Simulation summary

formula  system  functional  remark  E_seg relative to the most stable site in bulk Mo (negative if bound) [eV]
bcc Mo Σ23 asymmetric GB (40.5°, (5 -14 3)/(-5 -13 6)) with an interstitial O atom  number 73 of 86 candidate sites, most stable first, ranked by a machine-learned force field, solute areal density 0.66 nm⁻²  r²SCAN  not checked against measurements; it moved off that site as it relaxed  -1.13